[RPBE] isolated Ru adatom on Mo(110) with 25% Pt in the top layer (remark: the same calculation in r2SCAN+rVV10 missed its lab check on metal adatoms; the added element's arrangement is assumed): adatom adsorption energy, E_ads = E(slab+atom) − E(slab) − E(atom) = -5.623 eV
[harmonic transition-state theory on optB88-vdW//rev-vdW-DF2] breakdown of CCH2CH2CCCHCHC already adsorbed on ruthenium (0001) into CCH2CH2C* and CCHCHC* (remark: the same calculation in rev-vdW-DF2 missed its lab check on barriers): log10 k_fwd (s⁻¹) at 200 °C = 5.8, log10 k_fwd (s⁻¹) at 300 °C = 7.1, log10 k_fwd (s⁻¹) at 400 °C = 8.1, log10 of the reverse reaction rate per site in s⁻¹ at unit coverages and 300 °C = 2.8
[PBEsol] LuNi4B (space group P6/mmm) (remark: not checked against measurements): ħ²ω_p² (Drude, E ∥ a) = 8.91 eV², cc component of the squared intraband plasma frequency, (ħω_p,cc)² = 25.1 eV²
[r²SCAN+rVV10] clean Si(111)-2×2 with adatoms, band of the antisymmetric P-H stretch of PH2 bonded to Si (one mode per cell) at the reacting site after the step PH3(g) → PH2* + H* (at an adatom and the nearest rest atom (bare Si and bare Si)), slab model with a cell area of 1.5 nm² (remark: not checked against measurements; this method's intensities are noisy on Si and Ge, and weak ones by twofold or more; the product may have lower forms): absolute IR intensity A per cell (E-field perpendicular to the surface) = 0.0 km/mol
[r²SCAN on HSE06 geometries] monoclinic hafnium oxide, (Si_Hf + H_i) complex, charge 0, spin 1/2, about C1 symmetry, nucleus: O with 1 Si at 1.64 Å and 2 Hf at 2.11 to 2.21 Å, 1.64 Å from the atom with the most spin (remark: this charge is never the stable one): electric quadrupole interaction constant eQV_zz/h of O-17 = -3.03 MHz, spin density integrated over the atom's Voronoi cell = 0.048 electrons
[PBE0-D3(BJ)] the gas-phase reaction SiCl3(NMe2) → SiHCl3 + MeN=CH2 (remark: not checked against measurements): ΔH_rxn at 298 K = 176.6 kJ mol⁻¹, ΔS of reaction at T = 298 K and p = 1 bar = 162 J/(mol K)
[PBEsol] Cu/Pd(100) (single adatom) (remark: the same calculation in r2SCAN+rVV10 missed its lab check on barriers): hopping diffusion barrier E_hop along the lowest-barrier direction = 0.770 eV, exchange diffusion barrier with a surface atom = 0.923 eV
[HSE06] wurtzite gallium nitride, Cr_Ga (remark: less sure for a partly filled d or f shell; the host's gap may be too narrow; this method missed its lab check): (+1/0) CTL above the VBM = 2.02 eV, (+1/0) CTL below the CBM = 1.19 eV, (0/−1) CTL above the VBM = 2.99 eV, (0/−1) CTL below the CBM = 0.22 eV
[ωB97M-V//ωB97X-D3(BJ)] gas-phase dissociation ZrF4(PMe3)⁺ → ZrF3(PMe3)⁺ + F (remark: not checked against measurements): dissociation energy at 0 K = 3.74 eV
[DD-RSH-CAM] β-Ga2O3 (space group C2/m), Ce on Ga's site, on the 4i site with 6 O neighbours at a mean 2.00 Å (remark: less sure for a partly filled d or f shell; the host's gap may be too wide; not checked against measurements): (+1/0) CTL above the VBM = 4.37 eV, (+1/0) CTL below the CBM = 1.38 eV
[ωB97M-V//ωB97X-D3(BJ)] gas-phase dissociation RhMe(CO) → RhMe + CO (remark: not checked against measurements; a ground state's spin is unsure): 0 K bond dissociation energy = 1.83 eV
[TASK on r²SCAN geometries] SiGe (F-43m) at a substitutional B doping level of 2.2×10²⁰ cm⁻³ (Ge-site dopant fraction x = 0.926%), atomically ordered alloy, neutral dopants on a regular lattice, r2SCAN cell of the dopant-free crystal, SOC off (remark: not checked against measurements): E_VBM − E_F of the pure host at equal hole concentration with a homogeneous compensating background charge = 0.153 eV
[harmonic transition-state theory on r²SCAN+rVV10//rev-vdW-DF2] Al(CH3)2(a) + WBr5(a) → Al(CH3)2Br(a) + WBr4(a) on a W(110) surface (remark: the same calculation in rev-vdW-DF2 missed its lab check on barriers; close to its periodic image, so may depend on the cell's size; only an estimate, as no saddle converged; a reactant or product has no intact minimum): log10 k_fwd (s⁻¹ per site, unit coverages) at 200 °C = 13.0, log10 k_fwd (s⁻¹ per site, unit coverages) at 300 °C = 13.1, log10 k_fwd (s⁻¹ per site, unit coverages) at 400 °C = 13.1
[ωB97X-D3(BJ)] gaseous LaCl2⁻, singlet, anion of: lanthanum dichloride: harmonic vibrational wavenumber (mode 1 of 3, in increasing order) = 43 1/cm, harmonic vibrational wavenumber (mode 2 of 3, in increasing order) = 287 1/cm, harmonic vibrational wavenumber (mode 3 of 3, in increasing order) = 299 1/cm
[HSE06] zinc-blende GeSi, S_Ge: (+2/+1) CTL above the VBM = 0.39 eV, (+2/+1) CTL below the CBM = 0.71 eV, (+1/0) CTL above the VBM = 0.75 eV, (+1/0) CTL below the CBM = 0.34 eV
[ωB97M-V without VV10//ωB97X-D3(BJ)] gaseous Mg(iPr)Cl, name: chloro(isopropyl)magnesium (remark: not checked against measurements): α_iso (static, electronic) = 11.8 Å3
[r2SCAN] O interstitial near the amorphous Al2O3/amorphous InGa3Zn2O8 interface, within amorphous Al2O3, 2.9 Å off interface 2, attached to 2 O in charge state q = +2, to 3 Al in charge state q = -2 (remark: one site in one model; the glass itself may hold the carrier; the same calculation in HSE06 missed its lab check): +1/0 trap level above the valence band edge of amorphous InGa3Zn2O8 = 0.67 eV, 0/-2 trap level above the valence band edge of amorphous InGa3Zn2O8 = 1.36 eV
[r²SCAN with HSE06 band edges] zirconia (space group P42/nmc), Co_i (remark: a lower state may be missing; less sure for a partly filled d or f shell; the host's gap may be too narrow): (+5/+3) CTL above the VBM = 1.57 eV, (+5/+3) CTL below the CBM = 4.14 eV, (+3/+2) CTL above the VBM = 2.58 eV, (+3/+2) CTL below the CBM = 3.13 eV, (+2/+1) CTL above the VBM = 3.08 eV, (+2/+1) CTL below the CBM = 2.63 eV
[r²SCAN + transition-state theory with a kT/h prefactor] oxygen vacancy near the a-HfO2/a-In3GaZn2O8 interface, 0.5 Å into the amorphous In3GaZn2O8 from interface 1, total charge +2, reaction: H in the O vacancy + H on a nearby anion → the vacancy + H2 (remark: one path at one site in one model; the reactants have a lower arrangement; not checked against measurements): lg(k_f/s⁻¹), ZPE-corrected, at 125 °C = 4.5, lg(k_f/s⁻¹), ZPE-corrected, at 400 °C = 8.2
[LAK on r²SCAN geometries] amorphous InGaZnO4 generated with a cooling rate of 270 K/ps, O atom (bonded to 2 In and 1 Ga; 2.76 Å from the defect) at an O vacancy holding one H (charge -1; as H on metal; the missing O was bonded to 2 In, 1 Ga and 1 Zn; nearest metals In at 1.9 Å, Ga at 1.9 Å, Zn at 2.0 Å, In at 2.7 Å and Ga at 3.6 Å) (remark: such values missed their lab check; a learned potential made the glass; it may ionize in a larger cell; metals trap two of the electrons, and in HSE06 such forms are almost never as stable as charge +1): C_Q(¹⁷O) = 6.02 MHz
[LAK + Boltzmann transport with a constant mean free path] CuAuSn (space group I4/mmm), r²SCAN geometry (remark: the same calculation in r2SCAN missed its lab check): normal Hall coefficient at 295 K (low field along a, negative for n-type conduction) = -0.784 ×10⁻¹⁰ m³/C, ordinary Hall coefficient R_0 in the low-field limit (T = 295 K, H ∥ c, negative for electrons) = -0.331 ×10⁻¹⁰ m³/C, orientation-averaged normal Hall coefficient at 295 K (low field, negative for n-type conduction) = -0.633 ×10⁻¹⁰ m³/C
[transition-state theory on HSE06-D3(BJ)//r²SCAN+rVV10] amorphous SiO2 with 4.1×10¹⁴ OH/cm², bis(cyclopentadienyl)cobalt adsorbed on a full inhibitor layer of acetic acid (bound by AcOH + OH* → C2H3O2* + H2O; 3.4 per nm²), less one molecule per cell,, 1.45 nm² periodic slab model (remark: not checked against measurements; one patch of a glass that a learned potential made; the slab has a lower form; with estimated vibrations): E_a(molecular desorption, 250 °C) in the Arrhenius rate law = 0.56 eV, decadic logarithm of the molecular desorption rate constant in s⁻¹ at 150 °C = 9.5, decadic logarithm of the molecular desorption rate constant in s⁻¹ at 250 °C = 10.8, decadic logarithm of the molecular desorption rate constant in s⁻¹ at 350 °C = 11.6
[transition-state theory on optB88-vdW//r²SCAN+rVV10] bare TiN(100), reaction MoOCl4 → MoOCl3* + Cl* at a full inhibitor layer of aniline (bound by aniline → C6H6N* + ½ H2; 4.5 per nm²), 1.78 nm² cell, gas at 10 Pa (remark: not checked against measurements; an unconfirmed saddle; its electronic state is in doubt; the adsorbed precursor is ionized, so this holds only at about one per cell; the top may be a constrained point on the way into the layer; with estimated vibrations): log10(k/s⁻¹) from the adsorbed state at 400 °C = 3.2
[LAK + Boltzmann transport with a constant relaxation time] Ir3Sn7 (space group Im-3m), r²SCAN geometry (remark: the same calculation in r2SCAN missed its lab check on Hall coefficients for a constant mean free path; its Fermi surface is small, so slight doping could change this greatly): ordinary R_H at 295 K (low-field limit, negative if electron-like) = 479 ×10⁻¹⁰ m³/C